DFT results

formula & case & method & remark & relative energy vs. AbA BcA stacking [meV per unit cell] & van der Waals gap (distance between facing atomic planes) [angstrom] \\
\hline
bilayer of PtSSe (Se-Pt-S from the bottom) on H-MoTe2 in AbA CaB stacking & sites lettered from the bottom, anions in capitals, strained to a common lattice & rev-vdW-DF2 & not checked against measurements; sensitive to the choice of valence shells & 2.99 & 3.220 \\